* dissociation step *CCHCHCC(CHC)CHO → *CCHCCHO + *CCHCHC on the (101̄5) facet of Ru: r²SCAN+rVV10//rev-vdW-DF2 (remark: the same calculation in rev-vdW-DF2 missed its lab check) barrier height from the adsorbed reactant to the transition state 0.55 eV
* reaction Mo((CH3)3CN)2(N(CH3)2)2* → Mo(CH3C(CH2)(CH3)N)((CH3)3CN)(N(CH3)2)2* + H* on Mo(111): optB88-vdW//rev-vdW-DF2 (remark: the same calculation in rev-vdW-DF2 missed its lab check) barrier height from the adsorbed reactant to the transition state 0.61 eV, transition-state level on the energy profile, with the gas-phase reactant as zero -4.07 eV